r²SCAN predicts that Bi6UO12 (R-3) has a modulus of elasticity in shear of 28 GPa and a Young's modulus of 73 GPa.
evGW0 from r2SCAN gives Al₂MgGeN₄ (Pmn2₁, no. 31) a smallest direct gap from eigenvalue self-consistent GW0 of 5.68 eV.
DD-RSH-CAM with spin-orbit coupling gives AlZnAsSe (R3m, no. 160) a theoretical energy gap of 2.78 eV.
G0W0 from r2SCAN, with spin-orbit coupling where it matters, at 300 K predicts that Ga2SbAs (Pna21) (start: r²SCAN, carriers: holes) has a G0W0 hole density-of-states effective mass of 0.28 m₀.
r²SCAN predicts that the (01-13) surface of Li8Sb (P-3m1) has a specific surface energy of 0.56 J/m2.
r²SCAN predicts that Ta₄SrO₈ (Cm, no. 8) has a ratio of the second-largest to the largest principal plasma energy of 0.93, a solar absorption efficiency of a flat surface of 71 %, a T_vis (daylight, 200 nm thick film) of 8 %, a plasmonic quality factor −ε1/ε2 at 555 nm of 0.00, a reflectance R at λ = 555 nm of 14 % and a reflectivity difference ΔR between polarisations at λ = 555 nm of 7 points.
r²SCAN gives AlNaO₂ (I-42d, no. 122) a cell volume per atom of 12.1 Å3/atom.
r2SCAN+rVV10 gives Sn₇Au₆Si₃P₁₂ (Cmm2, no. 35) a formation energy per atom of -0.10 eV/atom.
r2SCAN, for the best-conducting or the mean polarisation gives VTa₃Sr₄O₁₂ (P4/mnc, no. 128) (wavelength: 555, thickness: 200) an Epl of the lowest plasmon mode (best-conducting or average polarization) of 0.71 eV.
strained cells' levels (r2SCAN, without spin-orbit coupling) predicts that Ge₁₃Te₁₀S₃ (R3, no. 146) (temperature: 300, bands: hse06, carriers: holes, doping: 19) has a valence-band deformation potential of 3.5 eV.
r²SCAN gives AlScLa₃S₇ (P6₃, no. 173) a density of 4.18 g/cm3, an energy relative to competing phases of 37 meV/atom, a cohesive energy (E_coh) of 5.54 eV/atom and a density of states at the Fermi level of 0.33 per eV per atom.
r2SCAN+U predicts that Na₄CaFe₃P₄O₁₆ (P2/m, no. 10) (remark: the magnetic order is undecided) has a largest atomic magnetic moment of 3.47 μB, a saturation magnetisation μ_0M_s of 0.15 T and a magnetic energy difference ΔE = E_other − EFM (lowest-energy other order) of -2 meV per magnetic atom.